DFT results

Compound & System & Method & Remark & Result \\
\hline
the aqueous cleavage of the Si-N bond of SiH-NH at a corner of the cage Si4(NH)6, whose other corners bear H (a cluster model of silicon nitride) by water & 3 further explicit waters, in pure water, associative path & ωB97M-V/SMD//B3LYP-D4 & this method missed its lab check & electronic energy of the reactant complex relative to the isolated reactants -38.5 kJ/mol; ΔE$_{el}$(separated reactants → TS1, Si–O formation + H transfer) 30.2 kJ/mol; ΔE$_{elec}$ of the intermediate (adduct) vs. separated reactants -21.1 kJ/mol; E$_{el}$(TS2, Si–N cleavage) − E$_{el}$(separated reactants) -20.9 kJ/mol; electronic energy change from the isolated reactants to the product complex -139.0 kJ/mol \\
the aqueous cleavage of the Si-F bond of Si(OSiH3)(OH)2-F (a cluster model of fluorinated SiO2) by water & 3 further explicit waters, in pure water, associative path & ωB97M-V/SMD//B3LYP-D4 & this method missed its lab check & electronic energy of the reactant complex relative to the isolated reactants -43.8 kJ/mol; electronic energy of the Si–O bond-forming first transition state with respect to the separated reactants -16.4 kJ/mol; electronic energy of the first intermediate (adduct) relative to the separated reactants -27.7 kJ/mol; electronic energy ΔE of the second TS (transfer of H) measured from the separated reactants -10.1 kJ/mol; ΔE$_{elec}$ of INT2 (adduct) vs. separated reactants -14.6 kJ/mol; relative electronic energy of TS3 (Si-F scission, separated reactants set to zero) 18.1 kJ/mol \\
aqueous cleavage of the Si-F bond of Si(SiH3)3-F (a cluster model of silicon after a halogen's etch) by water (helped by F⁻) & associative pathway, 3 additional explicit waters, etchant concentration 1 mol/L & ωB97M-V/SMD//B3LYP-D4 & this method missed its lab check & electronic energy of the reactant complex relative to the isolated reactants -38.6 kJ/mol; electronic energy of the first saddle point (Si–O bond making with 2 H transfers) relative to the separated-reactant asymptote -3.6 kJ/mol; ΔE$_{elec}$ of the intermediate (adduct) vs. separated reactants -19.8 kJ/mol; E$_{el}$(TS2, Si–F cleavage) − E$_{el}$(separated reactants) -9.4 kJ/mol; electronic energy change from the isolated reactants to the product complex -32.1 kJ/mol \\
the aqueous cleavage of the Si-N bond of SiF3-N(SiH3)2 (a cluster model of silicon nitride) by water (helped by F⁻) & 3 further explicit waters, etchant at 1 mol/L, associative path & ωB97M-V/SMD//B3LYP-D4 & this method missed its lab check & electronic energy of the reactant complex relative to the isolated reactants -29.8 kJ/mol; electronic energy of the first intermediate (adduct) relative to the separated reactants -107.7 kJ/mol; electronic energy of TS2 (Si–O bond formation) relative to separated reactants -84.2 kJ/mol; ΔE$_{elec}$ of INT2 (adduct) vs. separated reactants -106.1 kJ/mol; ΔE$_{el}$ for separated reactants → TS3 (2 H transferred) -60.5 kJ/mol; electronic energy ΔE of the third reaction intermediate (adduct) measured from the separated reactants -61.9 kJ/mol \\
Ge-Si bond oxidation in an aqueous medium with H$_{2}$O$_{2}$ as the oxidizing agent (SiGe represented by a Ge(SiH$_{3}$)(OH)$_{2}$-SiH$_{3}$ cluster) & 1 further explicit water, etchant at 1 mol/L, multistep oxidation & ωB97M-V/SMD//B3LYP-D4 & this method missed its lab check & electronic energy of the reactant complex relative to the isolated reactants -37.4 kJ/mol; electronic energy of the first saddle point (Si–O bond making with 2 H transfers) relative to the separated-reactant asymptote 34.6 kJ/mol; electronic energy of the first intermediate relative to the separated reactants (with the bond whole) 26.6 kJ/mol; E$_{el}$(TS2, Ge–Si cleavage) − E$_{el}$(separated reactants) 37.3 kJ/mol; electronic energy of the second intermediate relative to the separated reactants (with the bond broken and nothing in its place) -27.3 kJ/mol; electronic energy of the third transition state relative to the separated reactants (Ge-O forms, O-O breaks and 2 H transfers) 23.3 kJ/mol \\
the aqueous cleavage of the Si-O bond of Si(OSiH3)2(OH)-OSiH3 (a cluster model of SiO2) by acid hydrolysis with H3O⁺ & 3 further explicit waters, etchant at 1 mol/L, associative path & ωB97M-V/SMD//B3LYP-D4 & this method missed its lab check; probably too high, as the hydronium must stay beside the bond & electronic energy of the reactant complex relative to the isolated reactants -36.9 kJ/mol; electronic energy of the Si–O bond-forming first transition state with respect to the separated reactants 8.5 kJ/mol; electronic energy of the first intermediate (adduct) relative to the separated reactants 4.0 kJ/mol; electronic energy ΔE of the second TS (transfer of H) measured from the separated reactants 14.7 kJ/mol; relative electronic energy of TS3 (Si–O scission with H transfer, separated reactants = 0) 20.9 kJ/mol; electronic energy change from the isolated reactants to the product complex -20.9 kJ/mol \\
breaking of the germanium–germanium bond in Ge(GeH$_{3}$)(SiH$_{3}$)(OH)-GeH$_{3}$ (a molecular model of SiGe) by the OH⁻ ion in water & associative pathway, 3 additional explicit waters, etchant concentration 1 mol/L & ωB97M-V/SMD//B3LYP-D4 & this method missed its lab check & electronic energy of the reactant complex relative to the isolated reactants -53.9 kJ/mol; ΔE$_{el}$(separated reactants → TS1, Ge–O formation + H transfer) -27.4 kJ/mol; electronic energy of the first intermediate (adduct) relative to the separated reactants -37.4 kJ/mol; electronic energy of TS2 (Ge–Ge bond cleavage) relative to separated reactants -0.8 kJ/mol; ΔE$_{elec}$ of INT2 (bond broken, new group on the center) vs. separated reactants -12.2 kJ/mol; third-step (H transfer) transition-state electronic energy relative to the reactants at infinite separation 30.3 kJ/mol \\
OH⁻-induced Si–N bond breaking in water at the Si(NH$_{2}$)-NH vertex of a Si$_{4}$(NH)$_{6}$ cage that represents silicon nitride and carries H at its remaining vertices & associative pathway, 3 additional explicit waters, etchant concentration 1 mol/L & ωB97M-V/SMD//B3LYP-D4 & this method missed its lab check & electronic energy of the reactant complex relative to the isolated reactants -51.8 kJ/mol; electronic energy of the Si–O bond-forming first transition state with respect to the separated reactants -25.9 kJ/mol; ΔE$_{elec}$ of the intermediate (adduct) vs. separated reactants -59.4 kJ/mol; ΔE(TS2, Si–N cleavage + H transfer) vs. separated reactants -37.4 kJ/mol; electronic energy change from the isolated reactants to the product complex -155.9 kJ/mol \\